When an O atom (neighbours Ga at 1.91 Å (which has 5 O), Zn at 2.01 Å (5 O), In at 2.08 Å (4 O); 2.61 Å from the defect) at an O vacancy (charge 0; the missing O was bonded to 2 In, 1 Ga and 1 Zn; nearest metals In at 1.8 Å, Zn at 1.9 Å, Ga at 2.2 Å, In at 2.7 Å and Zn at 3.2 Å) in amorphous InGaZnO4 (a-InGaZnO4) (1 eV broadening, energies calibrated against the measured ZnO peak) is calculated with LAK with a full core hole on r2SCAN geometries (remark: not checked against measurements; a learned potential made the glass), the O K-edge absorption intensity at the top of peak 1 of 3 (as a cross section) is 1.03 Mb, the O K-edge absorption cross section at the 2nd of 3 peaks is 0.61 Mb and the absolute height of the 3rd of 3 oxygen K-edge absorption peaks is 0.37 Mb.